First-principles data

| Crystal | Case | Method | Remark | Spin-up minus spin-down s-electron count in the atomic PAW sphere [electrons] | p spin population ρp inside the atom's PAW sphere [electrons] | d-orbital spin population in the atom's PAW sphere [electrons] |
|---|---|---|---|---|---|---|
| low-density a-InGaZnO4 (ρ = 5.53 g/cm³) | In atom (neighbours O at 2.09, 2.10, 2.12, 2.14 and 2.18 Å; nearest metal Zn at 2.94 Å; 5.31 Å from the defect) at an O vacancy holding one H (charge 0; as H on metal; the missing O was bonded to 3 In and 1 Zn; nearest metals In at 1.8 Å, Zn at 2.2 Å, In at 2.5 Å, In at 2.7 Å and In at 2.8 Å) | LAK on r²SCAN geometries | a learned potential made the glass; it may ionize in a larger cell; this form is never the stable one in HSE06 | 0.005 | 0.003 | 0.001 |